Relaxed structures from a DFT study of Hf on In's site next to a vacancy of Ga in InGaZnO4 (P2/m)

They can include metastable forms and reference structures, such as a clean host or a free molecule. Learned potentials proposed many of the starting structures, and made any amorphous part.

A periodic cell (Ga23HfIn23O96Zn24, charge +1, net moment 1 μB), relaxed in HSE06:
167
Lattice="-6.6269 -7.6318 8.5523 -6.6422 7.5823 -8.6074 -3.3892 -9.5682 -8.6349" pbc="T T T"
O -9.93 -1.936 -14.965
O -13.179 -5.878 -12.752
O -6.706 -5.754 -12.789
O -11.691 -2.915 -12.76
O -8.357 -2.923 -12.812
O -10.021 -0.064 -12.809
O -9.964 -5.781 -12.666
O -8.303 2.833 -12.65
In -8.346 -4.827 -11.652
In -10.017 -1.966 -11.717
In -6.692 -1.948 -11.673
In -8.342 0.904 -11.666
In -11.633 -4.861 -11.63
O -6.732 -3.857 -10.653
O -8.377 -1.021 -10.694
O -11.635 -6.801 -10.649
O -5.122 -6.777 -10.611
O -10.01 -3.851 -10.583
O -8.314 -6.776 -10.525
Zn -11.673 -6.732 -8.678
Zn -6.698 -3.856 -8.667
Zn -8.344 -0.998 -8.708
Ga -13.332 -9.615 -8.624
Ga -8.389 -6.747 -8.601
Zn -5.051 -6.743 -8.64
Ga -10.032 -3.865 -8.624
Ga -5.028 -1.004 -8.589
Ga -6.683 1.854 -8.591
O -13.41 -7.726 -8.476
O -8.425 -4.854 -8.452
O -11.632 -4.78 -8.357
O -10.06 -1.986 -8.436
O -6.733 3.741 -8.392
O -9.97 -7.687 -8.267
O -4.983 -4.786 -8.31
O -6.638 -1.913 -8.296
O -8.279 0.933 -8.311
O -6.793 -7.84 -8.192
O -13.34 -9.617 -6.483
O -15.023 -6.767 -6.461
O -8.427 -6.638 -6.461
O -10.063 -3.863 -6.477
O -11.701 -1.027 -6.469
O -5.036 -1.024 -6.454
O -4.961 -6.674 -6.38
O -11.648 -6.632 -6.377
O -3.401 -3.87 -6.435
O -6.611 -3.817 -6.365
O -6.697 1.82 -6.434
O -8.324 4.615 -6.43
O -10.03 -9.421 -6.275
O -13.266 -3.822 -6.35
O -8.265 -0.977 -6.337
O -9.9 1.82 -6.342
O -4.914 4.761 -6.31
Ga -14.937 -10.552 -6.195
O -8.75 -9.777 -6.204
Ga -4.99 -4.779 -6.154
Ga -6.646 -1.933 -6.163
Zn -4.862 -10.657 -6.061
Zn -13.337 -7.675 -6.084
Ga -3.338 -7.629 -6.135
Ga -10.024 -7.501 -6.112
Zn -6.738 -7.502 -6.074
Ga -11.668 -4.758 -6.142
Zn -8.35 -4.714 -6.057
Zn -9.996 -1.929 -6.069
Zn -3.335 -1.948 -6.068
Ga -8.289 0.891 -6.122
Zn -4.981 0.912 -6.072
Zn -11.698 -10.625 -6.043
Zn -6.601 3.732 -6.015
O -6.667 -7.696 -4.157
O -10.007 -7.637 -4.205
O -11.649 -4.797 -4.205
O -5.022 -4.826 -4.217
O -13.28 -1.965 -4.209
O -6.655 -1.958 -4.222
O -8.3 0.9 -4.182
O -10.097 -13.42 -4.053
O -11.636 -10.526 -4.084
O -13.287 -7.66 -4.104
O -8.313 -4.784 -4.083
O -9.963 -1.941 -4.079
O -3.306 -1.927 -4.079
O -4.958 0.933 -4.083
O -8.376 -10.527 -3.983
O -11.601 0.914 -4.022
Hf -8.314 -12.456 -3.575
In -11.653 -6.707 -3.084
In -8.337 -6.703 -3.088
In -5.024 -6.712 -3.08
In -13.303 -3.859 -3.065
In -6.661 -3.856 -3.097
In -9.984 -3.849 -3.068
In -3.346 -3.843 -3.083
In -11.625 -1.005 -3.053
In -8.304 -1.009 -3.104
In -4.99 -0.997 -3.108
In -6.619 1.859 -3.069
In -3.306 1.9 -3.137
In -11.683 -12.447 -3.026
In -9.997 -9.584 -3.012
In -6.712 -9.586 -3.047
In -9.92 1.831 -2.993
O -6.751 -11.591 -2.179
O -8.339 -14.24 -2.066
O -8.349 -8.562 -2.059
O -10.009 -5.758 -2.086
O -3.378 -5.746 -2.065
O -11.659 -2.915 -2.068
O -5.015 -2.918 -2.116
O -6.658 -0.062 -2.118
O -9.96 -11.567 -2.018
O -11.656 -8.62 -1.977
O -5.034 -8.627 -1.992
O -13.301 -5.765 -1.979
O -6.666 -5.757 -1.975
O -8.295 -2.893 -1.951
O -3.269 0.008 -2.033
O -1.712 -2.825 -1.867
O -9.941 -0.072 -1.927
Zn -6.703 -11.484 -0.199
Zn -6.614 -0.03 -0.162
Ga -3.379 -0.047 -0.191
Ga -8.353 -14.312 -0.124
Ga -9.997 -11.516 -0.101
Zn -8.327 -8.607 -0.084
Zn -9.974 -5.752 -0.111
Zn -3.354 -5.74 -0.07
Zn -11.626 -2.913 -0.086
Zn -5.003 -2.846 -0.142
Ga -5.033 -8.613 -0.03
Ga -6.658 -5.759 -0.014
Ga -8.299 -2.895 -0.011
Zn -0.006 -0.001 -0.004
O -10.046 -9.63 0.119
O -5.06 -6.741 0.139
Ga -1.727 -2.884 0.066
O -4.917 -0.944 0.085
O -9.931 -15.253 0.227
O -8.389 -12.463 0.197
O -6.62 -9.556 0.248
O -11.689 -6.746 0.166
O -6.671 -3.861 0.21
O -8.311 -1.008 0.232
O -8.271 -6.66 0.295
O -9.904 -3.817 0.289
O -11.552 -0.971 0.313
O -3.358 -3.78 0.398
O -1.846 -0.945 0.451
O -6.669 -5.795 2.125
O -8.328 -2.941 2.144
O -8.251 -8.576 2.229
O -9.892 -5.718 2.269
Ga -6.643 -9.542 2.44
Ga -8.273 -6.689 2.427
Ga -9.931 -3.844 2.448
Zn -8.323 -12.414 2.498
Zn -6.629 -3.862 2.516
Ga -3.291 -3.895 2.491
Zn -4.986 -6.689 2.598
O -4.892 -3.133 2.891
O -8.257 -6.691 4.372
In -8.279 -8.607 5.441
In -6.644 -5.746 5.599
O -6.685 -7.68 6.574

A periodic cell (Ga23HfIn23O96Zn24, charge +2), relaxed in HSE06:
167
Lattice="-6.6269 -7.6318 8.5523 -6.6422 7.5823 -8.6074 -3.3892 -9.5682 -8.6349" pbc="T T T"
Zn -10.041 -1.944 -17.05
O -9.989 -2.197 -15.02
Ga -8.397 -2.966 -14.725
O -8.886 0.562 -14.291
O -9.363 0.341 -13.104
O -13.32 -5.84 -12.868
O -6.704 -5.778 -12.793
O -10.021 -5.817 -12.684
O -8.366 -2.948 -12.746
O -11.66 -2.956 -12.645
O -8.242 2.73 -12.594
In -11.699 -4.889 -11.68
In -8.346 -4.87 -11.68
In -6.68 -1.984 -11.689
In -10.018 -2.135 -11.609
Hf -8.165 0.988 -11.275
O -8.448 -1 -10.782
O -6.713 -3.875 -10.658
O -11.732 -6.768 -10.629
O -8.348 -6.739 -10.533
O -10.021 -3.97 -10.524
O -8.222 0.965 -8.977
Zn -5.04 -6.746 -8.717
Zn -6.69 -3.855 -8.678
Zn -8.349 -1.014 -8.677
Ga -13.374 -9.589 -8.572
Zn -11.734 -6.748 -8.646
Ga -8.373 -6.738 -8.59
Ga -10.019 -3.899 -8.577
Ga -11.657 -1.032 -8.637
Ga -5.025 -0.998 -8.609
Ga -6.627 1.889 -8.575
O -10.048 -2.002 -8.509
O -6.754 -7.714 -8.378
O -8.397 -4.855 -8.382
O -6.702 3.749 -8.399
O -9.999 -7.644 -8.301
O -11.636 -4.81 -8.26
O -6.642 -1.898 -8.341
O -13.524 -7.671 -8.228
O -4.988 -4.809 -8.224
O -10.036 -3.844 -6.476
O -11.671 -1.031 -6.513
O -5.063 -0.995 -6.452
O -6.802 1.791 -6.547
O -8.364 4.662 -6.472
O -13.402 -9.642 -6.401
O -9.958 -9.566 -6.369
O -6.743 -9.639 -6.442
O -8.425 -6.745 -6.448
O -3.408 -3.828 -6.372
O -8.288 -0.872 -6.445
O -9.865 1.831 -6.439
O -11.646 -6.712 -6.305
O -5.179 -6.532 -6.27
O -13.266 -3.823 -6.322
O -6.65 -3.728 -6.336
O -4.916 4.713 -6.286
Ga -8.344 -10.545 -6.18
Ga -10.01 -7.685 -6.17
Ga -11.634 -4.802 -6.173
Zn -11.672 -10.56 -6.083
Zn -6.746 -7.723 -6.088
Zn -8.332 -4.8 -6.083
Ga -5.048 -4.671 -6.114
Ga -6.675 -1.869 -6.132
Zn -5.007 0.943 -6.062
Zn -5.026 -10.537 -6.049
Zn -13.346 -7.733 -5.995
Zn -9.983 -1.928 -6.016
Zn -3.34 -1.873 -6.042
Zn -6.655 3.785 -6.047
Ga -8.313 0.924 -5.936
O -8.355 -10.525 -4.22
O -9.97 -7.701 -4.225
O -11.591 -4.785 -4.248
O -5.021 -4.794 -4.18
O -13.268 -1.91 -4.218
O -6.694 -1.879 -4.196
O -10.007 -13.403 -4.114
O -11.619 -10.533 -4.089
O -6.617 -7.639 -4.093
O -8.291 -4.77 -4.099
O -9.928 -1.87 -4.052
O -3.294 -1.889 -4.059
O -11.584 0.92 -4.074
O -8.291 0.922 -4.101
O -5.01 0.963 -4.078
O -13.331 -7.594 -4.004
In -8.351 -12.428 -3.194
In -11.556 -6.707 -3.165
In -13.228 -3.789 -3.165
In -11.665 -12.457 -3.108
In -9.988 -9.596 -3.057
In -6.686 -9.585 -3.09
In -8.329 -6.702 -3.114
In -9.953 -3.826 -3.087
In -6.681 -3.798 -3.081
In -3.336 -3.805 -3.106
In -4.991 -0.958 -3.078
In -9.955 1.873 -3.067
In -3.325 1.879 -3.089
In -5.123 -6.639 -2.985
In -11.615 -0.958 -2.993
In -8.31 -0.974 -2.956
In -1.66 -0.95 -2.968
In -6.622 1.886 -2.956
O -3.38 -5.814 -2.184
O -11.729 -14.358 -2.135
O -8.311 -14.287 -2.062
O -6.739 -11.52 -2.078
O -8.332 -8.621 -2.1
O -9.969 -5.761 -2.111
O -11.615 -2.904 -2.096
O -5.012 -2.896 -2.097
O -11.652 -8.613 -2
O -4.948 -8.574 -2.044
O -13.125 -5.677 -2.027
O -1.668 -2.92 -1.964
O -6.642 -0.041 -2.019
O -9.968 -11.528 -1.935
O -6.713 -5.707 -1.946
O -8.305 -2.88 -1.929
O -9.94 0.041 -1.886
O -3.359 0.007 -1.948
Ga -8.426 -14.356 -0.214
Zn -6.704 -11.498 -0.096
Zn -8.32 -8.619 -0.102
Zn -9.957 -5.757 -0.127
Zn -3.359 -5.745 -0.069
Zn -11.608 -2.899 -0.101
Zn -4.996 -2.88 -0.106
Ga -10.004 -11.521 -0.003
Ga -6.686 -5.744 0.011
Ga -8.324 -2.891 0.026
Ga -1.686 -2.876 0.002
Zn -6.641 -0.029 -0.031
Ga -3.339 -0.033 0
O -9.97 -15.209 0.07
O -5.061 -6.731 0.088
O -1.765 -1.015 0.118
O -10.048 -9.629 0.157
O -6.601 -9.552 0.23
O -11.672 -6.743 0.165
O -6.704 -3.863 0.198
O -8.37 -0.999 0.222
O -8.272 -6.683 0.288
O -9.909 -3.838 0.29
O -3.296 -3.826 0.267
O -11.52 -0.99 0.255
O -4.935 -0.958 0.324
O -8.406 -12.566 0.38
O -6.666 -5.787 2.122
O -8.234 -8.574 2.206
O -8.337 -2.922 2.151
O -9.897 -5.733 2.265
O -4.911 -2.864 2.286
Ga -9.934 -3.854 2.447
Ga -3.301 -3.831 2.431
Ga -6.628 -9.52 2.46
Ga -8.282 -6.695 2.451
Zn -6.633 -3.845 2.536
Zn -8.345 -12.34 2.588
Zn -4.983 -6.699 2.571
O -8.286 -6.708 4.388
In -6.649 -5.75 5.559
O -6.651 -7.64 6.573

A periodic cell (Ga23HfIn23O96Zn24, charge +3, net moment 3 μB), relaxed in HSE06:
167
Lattice="-6.6269 -7.6318 8.5523 -6.6422 7.5823 -8.6074 -3.3892 -9.5682 -8.6349" pbc="T T T"
O -9.963 -2.163 -14.848
Ga -8.297 -3.009 -14.688
O -8.86 0.583 -14.3
O -9.343 0.339 -13.121
O -13.321 -5.841 -12.869
O -6.703 -5.782 -12.792
O -8.381 -2.938 -12.75
O -10.017 -5.826 -12.683
O -11.62 -2.935 -12.676
O -8.245 2.741 -12.578
In -11.695 -4.894 -11.694
In -8.345 -4.881 -11.672
In -6.671 -1.975 -11.672
In -10.02 -2.137 -11.532
Hf -8.16 0.996 -11.273
O -8.438 -0.997 -10.78
O -6.719 -3.876 -10.665
O -11.741 -6.775 -10.632
O -8.344 -6.749 -10.532
O -10.024 -3.992 -10.524
O -8.218 0.967 -8.98
Zn -5.028 -6.751 -8.728
Zn -6.689 -3.86 -8.678
Zn -8.344 -1.011 -8.667
Ga -13.407 -9.582 -8.562
Zn -11.735 -6.75 -8.649
Ga -8.372 -6.74 -8.587
Ga -10.02 -3.909 -8.57
Ga -11.66 -1.035 -8.633
Ga -5.027 -1 -8.608
Ga -6.624 1.885 -8.573
O -10.048 -2.009 -8.542
O -6.744 -7.713 -8.387
O -8.394 -4.858 -8.389
O -6.698 3.751 -8.39
O -10 -7.645 -8.302
O -11.64 -4.815 -8.265
O -6.641 -1.905 -8.35
O -13.536 -7.676 -8.227
O -4.987 -4.823 -8.235
O -8.422 -6.744 -6.456
O -10.037 -3.847 -6.486
O -11.663 -1.042 -6.523
O -5.067 -0.998 -6.456
O -8.287 -0.876 -6.452
O -9.854 1.834 -6.45
O -6.802 1.783 -6.541
O -8.353 4.658 -6.462
O -13.375 -9.635 -6.4
O -9.956 -9.567 -6.384
O -6.749 -9.624 -6.443
O -3.404 -3.843 -6.384
O -11.642 -6.709 -6.307
O -5.162 -6.54 -6.271
O -13.274 -3.842 -6.332
O -6.645 -3.733 -6.338
O -4.913 4.705 -6.279
Ga -8.346 -10.545 -6.186
Ga -10.007 -7.682 -6.174
Ga -11.637 -4.802 -6.173
Zn -11.648 -10.564 -6.075
Zn -5.096 -10.576 -6.067
Zn -6.744 -7.704 -6.088
Zn -8.331 -4.799 -6.082
Ga -5.044 -4.677 -6.113
Ga -6.674 -1.875 -6.127
Zn -3.346 -1.886 -6.067
Zn -5.007 0.932 -6.054
Zn -13.331 -7.718 -5.99
Zn -9.974 -1.935 -6.028
Zn -6.653 3.756 -6.039
Ga -8.314 0.916 -5.929
O -13.266 -1.923 -4.253
O -8.35 -10.524 -4.229
O -9.969 -7.701 -4.23
O -11.591 -4.775 -4.244
O -5.02 -4.796 -4.18
O -6.699 -1.878 -4.193
O -10.006 -13.379 -4.14
O -11.623 -10.53 -4.088
O -6.613 -7.635 -4.096
O -8.294 -4.771 -4.1
O -9.914 -1.88 -4.064
O -3.314 -1.903 -4.079
O -11.574 0.927 -4.112
O -8.303 0.911 -4.09
O -5.005 0.955 -4.066
O -13.328 -7.59 -4.001
In -8.35 -12.425 -3.194
In -11.553 -6.703 -3.164
In -13.225 -3.784 -3.16
In -11.664 -12.455 -3.108
In -9.985 -9.594 -3.059
In -6.682 -9.58 -3.11
In -8.331 -6.701 -3.114
In -9.954 -3.827 -3.08
In -6.682 -3.797 -3.088
In -3.34 -3.806 -3.1
In -11.61 -0.966 -3.086
In -4.995 -0.963 -3.072
In -1.672 -0.957 -3.065
In -9.964 1.869 -3.059
In -3.323 1.875 -3.077
In -5.128 -6.635 -2.98
In -8.317 -0.977 -2.941
In -6.625 1.878 -2.949
O -3.382 -5.819 -2.182
O -11.704 -14.37 -2.147
O -8.339 -14.303 -2.069
O -6.722 -11.511 -2.098
O -8.327 -8.622 -2.106
O -9.97 -5.757 -2.108
O -11.618 -2.867 -2.089
O -5.013 -2.899 -2.095
O -11.647 -8.609 -2.001
O -4.966 -8.575 -2.036
O -13.122 -5.665 -2.024
O -1.663 -2.881 -1.961
O -6.648 -0.047 -2.01
O -9.966 -11.528 -1.943
O -6.716 -5.704 -1.945
O -8.308 -2.883 -1.929
O -9.997 0.019 -1.87
O -3.323 -0.015 -1.945
Ga -8.442 -14.37 -0.218
Zn -6.707 -11.511 -0.108
Zn -8.325 -8.623 -0.114
Zn -9.966 -5.751 -0.125
Zn -3.353 -5.741 -0.071
Zn -11.619 -2.884 -0.103
Zn -4.994 -2.878 -0.107
Ga -10.005 -11.527 -0.007
Ga -6.688 -5.739 0.006
Ga -8.332 -2.889 0.021
Ga -1.673 -2.874 -0.011
Zn -6.648 -0.031 -0.024
Ga -3.327 -0.025 -0.005
O -9.97 -15.262 0.12
O -5.06 -6.729 0.098
O -10.049 -9.635 0.155
O -6.607 -9.56 0.241
O -11.674 -6.745 0.164
O -6.708 -3.856 0.201
O -8.404 -0.995 0.21
O -1.707 -0.988 0.212
O -8.275 -6.683 0.286
O -9.927 -3.821 0.286
O -3.28 -3.813 0.261
O -4.92 -0.952 0.316
O -8.413 -12.581 0.357
O -11.626 -0.941 0.379
O -6.67 -5.784 2.117
O -8.344 -2.919 2.144
O -8.24 -8.58 2.204
O -9.907 -5.735 2.247
O -4.901 -2.861 2.27
Ga -6.632 -9.536 2.415
Ga -8.288 -6.699 2.415
Ga -3.3 -3.837 2.43
Zn -4.978 -6.699 2.525
Ga -9.925 -3.869 2.451
Zn -6.629 -3.838 2.509
Zn -8.347 -12.353 2.597
O -8.298 -6.701 4.357
In -6.65 -5.734 5.469
O -6.655 -7.642 6.481
Zn -6.655 -7.59 8.458

A periodic cell (Ga23HfIn23O96Zn24, charge +2, net moment 2 μB), relaxed in HSE06:
167
Lattice="-6.6269 -7.6318 8.5523 -6.6422 7.5823 -8.6074 -3.3892 -9.5682 -8.6349" pbc="T T T"
O -9.965 -2.184 -14.879
O -8.874 0.535 -14.287
O -9.343 0.309 -13.099
O -13.314 -5.836 -12.874
O -6.69 -5.788 -12.759
O -8.39 -2.927 -12.76
O -10.023 -5.818 -12.693
O -11.621 -2.926 -12.684
O -8.244 2.73 -12.588
In -11.693 -4.885 -11.699
In -8.35 -4.875 -11.681
In -10.022 -2.124 -11.542
Hf -8.166 0.997 -11.271
O -8.436 -0.995 -10.773
O -6.753 -3.854 -10.67
O -11.74 -6.769 -10.639
O -8.377 -6.728 -10.535
O -10.031 -3.978 -10.529
O -8.224 0.976 -8.974
Zn -11.733 -6.747 -8.655
Zn -6.695 -3.844 -8.673
Zn -8.348 -1.005 -8.663
Ga -13.401 -9.582 -8.561
Ga -8.379 -6.747 -8.577
Ga -10.018 -3.908 -8.572
Ga -5.024 -0.992 -8.601
Ga -6.624 1.886 -8.568
O -6.804 -7.75 -8.473
Zn -5.016 -6.728 -8.468
O -10.05 -2.006 -8.534
O -8.402 -4.858 -8.392
O -4.976 -4.704 -8.374
O -6.698 3.754 -8.385
O -10.017 -7.65 -8.3
O -11.639 -4.812 -8.266
O -6.645 -1.882 -8.339
O -13.517 -7.676 -8.224
O -6.753 -9.606 -6.454
O -8.427 -6.751 -6.46
O -10.036 -3.849 -6.481
O -11.661 -1.038 -6.512
O -6.8 1.783 -6.536
O -8.358 4.662 -6.466
O -13.369 -9.637 -6.395
O -9.965 -9.568 -6.374
O -5.206 -6.542 -6.449
O -3.424 -3.868 -6.389
O -5.068 -0.989 -6.446
O -8.288 -0.878 -6.446
O -9.857 1.834 -6.442
O -11.643 -6.705 -6.296
O -13.273 -3.839 -6.327
O -6.639 -3.741 -6.342
O -4.902 4.697 -6.262
Ga -8.343 -10.535 -6.19
Ga -10.005 -7.681 -6.171
Ga -11.635 -4.8 -6.17
Ga -14.92 -10.644 -6.141
Zn -11.646 -10.575 -6.051
Zn -5.11 -10.564 -6.074
Zn -6.677 -7.657 -6.081
Zn -8.313 -4.81 -6.089
Ga -5.058 -4.785 -6.145
Ga -6.667 -1.89 -6.135
Zn -3.354 -1.911 -6.081
Zn -13.329 -7.717 -5.988
Zn -9.972 -1.938 -6.028
Zn -5 0.936 -6.032
Zn -6.656 3.762 -6.046
Ga -8.315 0.913 -5.93
O -13.265 -1.927 -4.251
O -8.341 -10.516 -4.239
O -9.975 -7.699 -4.225
O -11.591 -4.775 -4.238
O -5.021 -4.778 -4.176
O -6.701 -1.875 -4.195
O -10.021 -13.383 -4.105
O -11.624 -10.547 -4.067
O -6.649 -7.652 -4.071
O -8.299 -4.773 -4.098
O -9.915 -1.877 -4.061
O -3.311 -1.91 -4.092
O -11.589 0.936 -4.093
O -8.302 0.911 -4.091
O -13.326 -7.59 -3.998
O -4.989 0.969 -4.05
In -8.344 -12.417 -3.209
In -11.553 -6.703 -3.156
In -13.229 -3.788 -3.163
In -13.298 -9.605 -3.122
In -9.982 -9.59 -3.069
In -6.685 -9.573 -3.104
In -8.33 -6.702 -3.102
In -5.128 -6.631 -3.054
In -9.951 -3.828 -3.078
In -6.676 -3.8 -3.098
In -3.35 -3.812 -3.119
In -11.612 -0.965 -3.085
In -4.994 -0.963 -3.084
In -1.677 -0.961 -3.072
In -9.963 1.871 -3.066
In -11.659 -12.461 -3.008
In -6.624 1.882 -2.953
In -3.313 1.885 -2.987
In -8.314 -0.979 -2.94
O -3.388 -5.827 -2.189
O -11.702 -14.37 -2.057
O -8.309 -14.281 -2.071
O -6.713 -11.503 -2.102
O -8.337 -8.624 -2.094
O -9.971 -5.756 -2.1
O -11.62 -2.871 -2.091
O -5.012 -2.891 -2.096
O -9.914 -11.492 -1.959
O -11.647 -8.608 -1.994
O -4.958 -8.56 -2.039
O -13.126 -5.665 -2.021
O -1.668 -2.896 -1.966
O -3.33 -0.052 -1.95
O -6.648 -0.045 -2.011
O -6.7 -5.707 -1.949
O -8.305 -2.884 -1.93
O -9.994 0.021 -1.869
Ga -8.419 -14.359 -0.222
Zn -6.703 -11.505 -0.113
Zn -8.319 -8.607 -0.108
Zn -9.96 -5.748 -0.111
Zn -3.364 -5.739 -0.083
Zn -11.611 -2.892 -0.106
Zn -5.002 -2.883 -0.113
Ga -9.994 -11.494 -0.018
Ga -5.015 -8.608 -0.033
Ga -6.685 -5.738 -0.001
Ga -8.332 -2.893 0.025
Ga -1.679 -2.875 -0.016
Zn -6.651 -0.032 -0.023
Ga -3.344 -0.03 -0.002
O -9.921 -15.284 0.059
O -5.061 -6.726 0.121
O -10.034 -9.603 0.177
O -6.601 -9.554 0.244
O -11.673 -6.737 0.166
O -6.709 -3.859 0.201
O -8.403 -1.001 0.209
O -1.715 -0.995 0.206
O -8.269 -6.676 0.289
O -9.926 -3.82 0.282
O -3.287 -3.816 0.265
O -4.935 -0.969 0.327
O -8.398 -12.569 0.355
O -11.613 -0.955 0.381
O -6.674 -5.778 2.129
O -8.343 -2.924 2.148
O -8.238 -8.573 2.221
O -9.901 -5.733 2.248
O -4.908 -2.862 2.288
Ga -6.63 -9.532 2.417
Ga -8.284 -6.694 2.45
Ga -3.303 -3.836 2.427
Zn -4.986 -6.694 2.541
Ga -9.915 -3.873 2.494
Zn -6.635 -3.841 2.547
Zn -8.361 -12.346 2.586
O -8.299 -6.689 4.388
In -6.664 -5.723 5.551
O -6.657 -7.669 6.49
Zn -6.656 -7.601 8.469

A periodic cell (Ga23HfIn23O96Zn24, charge +1, net moment 1 μB), relaxed in HSE06:
167
Lattice="-6.6269 -7.6318 8.5523 -6.6422 7.5823 -8.6074 -3.3892 -9.5682 -8.6349" pbc="T T T"
Zn -10.04 -1.957 -17.066
O -9.99 -2.215 -15.048
Ga -8.394 -2.97 -14.74
O -8.893 0.515 -14.291
O -9.359 0.31 -13.098
O -13.311 -5.837 -12.879
O -6.693 -5.784 -12.771
O -8.375 -2.939 -12.763
O -10.027 -5.813 -12.7
O -11.66 -2.95 -12.66
O -8.238 2.717 -12.61
In -11.697 -4.883 -11.692
In -8.35 -4.866 -11.696
In -10.02 -2.126 -11.621
Hf -8.17 0.987 -11.281
O -8.446 -0.999 -10.783
O -6.746 -3.855 -10.67
O -11.73 -6.765 -10.642
O -8.379 -6.722 -10.543
O -10.027 -3.96 -10.534
O -8.227 0.972 -8.978
Zn -11.729 -6.747 -8.659
Zn -6.695 -3.842 -8.682
Zn -8.353 -1.01 -8.681
Ga -13.365 -9.592 -8.577
Ga -8.379 -6.748 -8.586
Ga -10.016 -3.9 -8.586
Ga -5.022 -0.992 -8.609
Ga -6.627 1.889 -8.577
O -6.815 -7.758 -8.463
Zn -5.024 -6.726 -8.472
O -10.051 -2.001 -8.51
O -8.403 -4.857 -8.393
O -4.975 -4.691 -8.355
O -6.702 3.751 -8.403
O -10.015 -7.652 -8.306
O -11.634 -4.81 -8.267
O -6.646 -1.878 -8.34
O -13.506 -7.674 -8.228
O -6.747 -9.624 -6.452
O -8.429 -6.752 -6.459
O -5.217 -6.539 -6.457
O -10.033 -3.847 -6.478
O -11.667 -1.026 -6.506
O -6.801 1.79 -6.55
O -8.368 4.663 -6.483
O -13.393 -9.646 -6.4
O -9.965 -9.568 -6.365
O -3.424 -3.855 -6.381
O -5.065 -0.988 -6.449
O -8.289 -0.876 -6.448
O -9.869 1.828 -6.434
O -11.644 -6.709 -6.301
O -13.262 -3.822 -6.325
O -6.644 -3.738 -6.346
O -4.906 4.704 -6.279
Ga -8.34 -10.539 -6.189
Ga -10.006 -7.686 -6.173
Ga -11.63 -4.802 -6.175
Ga -5.059 -4.781 -6.159
Zn -11.668 -10.572 -6.068
Zn -5.04 -10.525 -6.065
Zn -6.675 -7.678 -6.092
Zn -8.314 -4.813 -6.096
Ga -6.668 -1.887 -6.146
Zn -3.347 -1.899 -6.067
Zn -6.658 3.79 -6.059
Zn -13.339 -7.734 -6
Zn -9.981 -1.932 -6.024
Zn -5 0.945 -6.05
Ga -8.314 0.919 -5.945
O -8.348 -10.52 -4.234
O -9.976 -7.701 -4.226
O -11.592 -4.786 -4.248
O -5.021 -4.778 -4.186
O -13.267 -1.919 -4.226
O -6.697 -1.878 -4.205
O -10.021 -13.415 -4.075
O -11.62 -10.552 -4.077
O -6.652 -7.658 -4.077
O -8.296 -4.774 -4.103
O -9.927 -1.871 -4.056
O -3.292 -1.899 -4.082
O -11.603 0.929 -4.053
O -8.289 0.918 -4.108
O -4.997 0.974 -4.071
O -13.328 -7.595 -4.007
In -8.345 -12.422 -3.215
In -11.556 -6.708 -3.163
In -13.231 -3.794 -3.172
In -13.307 -9.616 -3.148
In -9.985 -9.594 -3.072
In -6.688 -9.579 -3.096
In -8.328 -6.705 -3.107
In -5.123 -6.637 -3.067
In -9.949 -3.829 -3.091
In -6.674 -3.803 -3.099
In -3.347 -3.813 -3.133
In -4.991 -0.96 -3.099
In -9.953 1.873 -3.081
In -11.662 -12.464 -3.023
In -11.615 -0.961 -3.006
In -8.306 -0.978 -2.959
In -1.667 -0.958 -2.988
In -6.621 1.888 -2.966
In -3.317 1.888 -3.011
O -3.386 -5.826 -2.2
O -8.269 -14.261 -2.068
O -6.728 -11.511 -2.088
O -8.341 -8.626 -2.094
O -4.94 -8.561 -2.054
O -9.971 -5.761 -2.109
O -11.614 -2.908 -2.103
O -5.011 -2.89 -2.106
O -11.741 -14.352 -2.049
O -9.919 -11.494 -1.956
O -11.652 -8.613 -2
O -13.128 -5.679 -2.03
O -6.696 -5.712 -1.959
O -1.676 -2.937 -1.975
O -6.642 -0.042 -2.026
O -3.366 -0.032 -1.963
O -8.301 -2.884 -1.935
O -9.936 0.04 -1.89
Ga -8.399 -14.346 -0.222
O -9.926 -15.24 -0.06
Zn -6.698 -11.493 -0.107
Zn -8.311 -8.604 -0.104
Zn -9.95 -5.757 -0.119
Zn -3.37 -5.746 -0.089
Zn -11.6 -2.906 -0.109
Zn -5.004 -2.889 -0.12
Ga -9.991 -11.488 -0.02
Ga -5.011 -8.606 -0.046
Ga -6.683 -5.744 -0.002
Ga -8.321 -2.899 0.025
Ga -1.693 -2.878 -0.009
Zn -6.641 -0.032 -0.037
Ga -3.356 -0.042 -0.006
O -5.062 -6.73 0.104
O -1.777 -1.024 0.11
O -10.031 -9.597 0.175
O -6.595 -9.546 0.23
O -11.671 -6.736 0.162
O -6.704 -3.869 0.19
O -8.366 -1.007 0.216
O -8.265 -6.677 0.279
O -9.907 -3.839 0.284
O -3.303 -3.832 0.265
O -11.504 -1.002 0.258
O -4.949 -0.978 0.329
O -8.392 -12.558 0.374
O -6.671 -5.784 2.129
O -8.23 -8.565 2.219
O -8.332 -2.93 2.151
O -9.889 -5.734 2.261
O -4.919 -2.869 2.301
Ga -3.305 -3.832 2.422
Ga -6.624 -9.517 2.452
Ga -8.276 -6.691 2.49
Ga -9.924 -3.86 2.477
Zn -8.355 -12.332 2.574
Zn -4.993 -6.695 2.589
Zn -6.638 -3.853 2.578
O -8.284 -6.694 4.421
In -6.661 -5.74 5.673
O -6.653 -7.685 6.574
